Computed values

DFT-r2SCAN predicts that ZrSiSe (space group P4/nmm) has a density of 5.84 g/cm³, an energy above competing phases of -87 meV/atom, a cohesive energy of 5.50 eV/atom and a states at Fermi level of 0.08 per eV per atom. In the lab, it shows a density of 5.98 g/cm³ (tetragonal, X-ray density).

DFT-PBEsol gives orthorhombic TcRh₂ (space group Cmcm) a density of 12.39 g/cm³ and a states at Fermi level of 0.69 per eV per atom.